compound & space group & theory & result \\
\hline
PtCa$_3$P$_2$ & Pnma, No. 62 & r2SCAN shifted to the HSE06 gap & refractive index along the a axis at 589 nm 3.79; real part of the refractive index for E ∥ b at 589 nm 2.80; refractive index along the c axis at 589 nm 3.65 \\
MnCaTl$_2$Br$_6$ & R$\bar{3}$, No. 148 & r2SCAN+U+rVV10 shifted to the HSE06 gap & n(E ⊥ c) at 589 nm 2.07; refractive index along the c axis at 589 nm 2.03 \\
TcSr$_3$Na$_3$O$_8$ & R$\bar{3}$m, No. 166 & r2SCAN shifted to the HSE06 gap & n(E ⊥ c) at 589 nm 2.95; refractive index along the c axis at 589 nm 2.93 \\
α-MnSO$_4$ & - & r2SCAN+U shifted to the HSE06 gap & refractive index along the a axis at 589 nm 1.67; real part of the refractive index for E ∥ b at 589 nm 1.68; refractive index along the c axis at 589 nm 1.69 \\
CeGdO2Te & I4mm & r2SCAN shifted to the HSE06 gap & n(E ⊥ c) at 589 nm 2.54; refractive index along the c axis at 589 nm 2.44 \\
Cd1 Mo1 O6 U1 & P4$_{2}$nm, No. 102 & r2SCAN+U shifted to the HSE06 gap & n(E ⊥ c) at 589 nm 2.97; refractive index along the c axis at 589 nm 2.92 \\
Sr2LaPaO6 & P21/c & r2SCAN shifted to the HSE06 gap & refractive index at 589 nm for light polarized nearly perpendicular to the ab plane 1.91; real part of the refractive index for E ∥ b at 589 nm 1.93; principal refractive index at 589 nm (5° from a) 1.94 \\
C$_{13}$H$_{13}$CuN$_3$O$_3$ & P2$_1$, No. 4 & r2SCAN+rVV10 shifted to the HSE06 gap & principal refractive index at 589 nm (43° from a) 1.65; real part of the refractive index for E ∥ b at 589 nm 1.79; n(589 nm) at 28° from c 2.03 \\